Formula & Symmetry & Case & Method & Remark & Top optical phonon [cm⁻¹] \\
\hline
pyrochlore lanthanum dititanate & Fd$\bar{3}$m & (001) plane strained biaxially by +1% & PBEsol & without LO-TO splitting & 707 \\
CoNiCu2 & P4mm & - & SevenNet-l3i5 (machine-learned potential) & without LO-TO splitting & 352 \\